Calculated properties

Ni impurity on the Ti site at the interface between C54-phase TiSi₂(010) and Si(001) (1.35×10¹⁴ cm⁻²) was studied in r²SCAN (remark: another sort of site lies lower; the contact is strongly strained; an idealized interface; this method failed its lab check), where its energy change on moving the dopant from bulk C54-phase TiSi₂ to the interface equals -1.31 eV.
C substituting for P at the TiN(001)/InP(001) interface (1.43×10¹⁴ cm⁻²) was studied in r²SCAN (remark: the reference site may not be converged; an idealized interface; this method failed its lab check on Si and Ge), where its segregation energy E_seg from the InP interior equals -0.78 eV.
Hf_Ga at the Au(001)/β-Ga₂O₃(100) interface (0.71×10¹⁴ cm⁻²) was studied in r²SCAN (remark: an idealized interface; this method failed its lab check on Si and Ge), where its segregation energy E_seg from the β-Ga₂O₃ bulk to the interface equals -0.80 eV.
Within r²SCAN, sevenfold CoSi₂(001)/Si(001) interface with Ga substituted for Si (1.69×10¹⁴ cm⁻²) (remark: another sort of site lies lower; a nearly equal site gives another shift; the contact is strongly strained; an idealized interface; this method failed its lab check) is found to have a solute segregation energy ΔE_seg referenced to a bulk-like site in Si of -0.52 eV, a segregation energy E_seg from the CoSi₂ interior of -0.41 eV and a partitioning energy (bulk CoSi₂ minus bulk Si) of -0.11 eV.